When Mg2PSe [No. 65] is calculated with r2SCAN, the conduction-band effective mass is 0.31 m_e.
When MgAu5Te [No. 123] is calculated with r2SCAN (remark: metallic, and in good metals electrons carry most of the heat), the ratio of bulk to shear moduli (K/G) is 4.87, the longitudinal wave velocity is 3.10 km s⁻¹, the sound velocity v_T (shear mode) is 1.24 km s⁻¹, the average sound speed v_avg is 1.41 km s⁻¹, the Debye temperature is 155 K and the lower limit of lattice thermal conductivity is 0.42 W/mK.
When Sr2NiSbO6 [No. 87] is calculated with r²SCAN+U, the local magnetic moment on Ni is 1.15 Bohr magnetons.
We ran r²SCAN+rVV10 on BiAlO3 [No. 148] and found that its average volume of bismuth atoms by Bader partitioning is 24.7 Å^3, its average volume of aluminum atoms by Bader partitioning is 3.1 Å^3 and its average volume of oxygen atoms by Bader partitioning is 14.0 Å^3.
When Hf2Au2In [P42/mnm] is calculated with r2SCAN, the unscreened Drude plasma frequency ħω_p is 2.48 eV, the unscreened plasma energy (minimum over polarisation directions) is 1.79 eV, the lowest bulk plasmon energy is 13.06 eV, the quasi-static Q_LSPR (−ε_1/ε_2) at 633 nm is 0.01, the solar absorptivity of the opaque material is 43 % and the daylight transmittance of a 10 nm film is 20 %.
When KAuI2 [No. 166] is calculated with r²SCAN+rVV10, the theoretical E_g^dir is 3.69 eV and the theoretical band gap with SOC is 2.93 eV.
When SrYAu2Ga4 [No. 38] is calculated with r2SCAN, the bulk modulus B_0 is 83 GPa.
When high-temperature monoclinic BiPO4 is calculated with r2SCAN, the ⟨q_Bader⟩(Bi) is 2.16 e, the ⟨q_Bader⟩(P) is 3.87 e and the ⟨q_Bader⟩(O) is -1.51 e.
When Fe2Pd8Pt [Immm] is calculated with r2SCAN, the formation energy is -0.07 eV/atom.
We ran GW (G0W0 from r²SCAN) on Sr3Ga2P4 [No. 15] and found that its theoretical E_g^dir is 2.14 eV, its quasi-particle pole strength at the valence band top is 0.76, its Z_CBM is 0.79, its theoretical band gap with SOC is 2.04 eV and its theoretical min. direct gap (incl. SOC) is 2.13 eV.
We ran r²SCAN+rVV10 on ZnSnBi2 [I-42d] and found that its formation energy is 0.08 eV/atom.
We ran r²SCAN+U on alpha-Co2P2O7 [No. 14] and found that its bulk modulus B_0 is 131 GPa.
When Li4Tb3BiS8 [R-3m] is calculated with r2SCAN, the formation energy is -1.80 eV/atom.
We ran r2SCAN on La2Pt3AuGe4 [No. 115] and found that its average volume of lanthanum atoms by Bader partitioning is 21.2 Å^3, its average volume of platinum atoms by Bader partitioning is 23.2 Å^3, its average volume of gold atoms by Bader partitioning is 22.0 Å^3 and its average volume of germanium atoms by Bader partitioning is 16.0 Å^3.
We ran r2SCAN on Sc2Mg2Au3 [R-3m] and found that its bulk modulus B_0 is 78 GPa.
We ran r2SCAN on SrYAuS3 [Cmcm] and found that its electron DOS mass m_de is 0.77 m_e, its electron effective density of states (Nc) at 300 K is 1.7e+19 cm^-3, its energy distance from the lowest conduction band to the next is 0.12 eV, its effective hole mass is 1.0 m_e, its valence band DOS mass is 1.2 m_e and its effective density of states at the valence band edge at 300 K is 3.3e+19 cm^-3.
We ran r2SCAN on Cu3Au3Zn2 [No. 71] and found that its mean imaginary part of the interband dielectric function from 800 to 2500 nm is 50.
We ran r2SCAN on ScFe4Zn8 [No. 139] and found that its unscreened Drude plasma frequency ħω_p is 2.94 eV, its lowest bulk plasmon energy is 13.66 eV, its solar absorptivity of the opaque material is 42 %, its daylight transmittance of a 10 nm film is 20 %, its width of the hyperbolic region is 0.00 eV and its mean imaginary part of the interband dielectric function from 800 to 2500 nm is 37.
When Ag3TaSe3S [R3m] is calculated with r²SCAN+rVV10, the C11 is 35.7 GPa, the C12 is 15.2 GPa, the C13 is 20.7 GPa, the C33 is 35.1 GPa, the C44 is 15.4 GPa and the C14 is 6.6 GPa.
We ran r2SCAN on Ca5AuSi2 [No. 140] and found that its imaginary part of the interband dielectric function at 3 eV is 8.1 and its imaginary part of the interband dielectric function at 5 eV is 5.7.
When SrSnSb [No. 63] is calculated with r²SCAN+rVV10, the plasma frequency is 3.42 eV, the rms Fermi velocity ⟨v_F²⟩^(1/2) is 4.87 ×10⁵ m/s, the ρλ is 24.8 ×10⁻¹⁶ Ω m², the lowest plasma frequency ω_p is 2.66 eV, the ω_p,max is 4.34 eV and the ρ × λ (best axis) is 19.4 ×10⁻¹⁶ Ω m².
We ran r²SCAN+U on FeScTeO6 [No. 102] and found that its C11 is 255 GPa, its C12 is 163 GPa, its C13 is 133 GPa, its C33 is 400 GPa, its C44 is 93.3 GPa and its C66 is 183 GPa.
We ran HSE06 on Sr2AgRhO5 [No. 63] and found that its theoretical band-gap energy is 0.00 eV.
When Li2CaTa2O7 [Cmcm] is calculated with r2SCAN, the E_above_hull is 6 meV/atom, the cohesive energy is 6.46 eV/atom, the ρ is 6.37 g/cm³ and the formation enthalpy with spin-orbit coupling is -3.038 eV/atom.
We ran r2SCAN on Pd5AgAu2 [Pbam] and found that its abs. cross section per particle volume (small sphere in water, 400–700 nm) is 20 μm²/μm³ and its abs. cross section per particle volume (small sphere in water, 700–1350 nm) is 4.5 μm²/μm³.
We ran r2SCAN on Ag4TeF10 [No. 87] and found that its Ag 4d projected DOS at the Fermi level (states/eV per Ag atom) is 0.88, its Te 5s projected DOS at the Fermi level (states/eV per Te atom) is 0.016, its Te 5p projected DOS at the Fermi level (states/eV per Te atom) is 0.014 and its F 2p projected DOS at the Fermi level (states/eV per F atom) is 0.16.
When FrAu2As [Cmcm] is calculated with HSE06, the theoretical band-gap energy is 1.46 eV.
When Pb3MgBr8 [No. 166] is calculated with r²SCAN+rVV10, the nearest-neighbour bond length d(Mg–Br) is 2.72 Å and the nearest-neighbour bond length d(Pb–Br) is 3.00 Å.
When Ti8CrSb2 [Immm] is calculated with r2SCAN, the ⟨q_Bader⟩(Ti) is 0.67 e, the ⟨q_Bader⟩(Cr) is -1.61 e and the ⟨q_Bader⟩(Sb) is -1.88 e.
We ran r²SCAN+rVV10 on GaH2Br5 [P1] and found that its electron DOS mass m_de is 0.78 m_e, its electron effective density of states (Nc) at 300 K is 1.7e+19 cm^-3, its energy distance from the lowest conduction band to the next is 1.73 eV, its effective hole mass is 3.7 m_e, its valence band DOS mass is 4.9 m_e and its effective density of states at the valence band edge at 300 K is 2.7e+20 cm^-3.
When Mo2Ni8Pd [No. 12] is calculated with r2SCAN, the unsigned quadrupole coupling constant (QCC) of Pd is 28.8 MHz and the max. NQR freq. (Pd) is 7.70 MHz.
We ran r2SCAN on Ba3Sr2Pd3 [No. 8] and found that its maximum ρλ over the transport axes is 83.9 ×10⁻¹⁶ Ω m².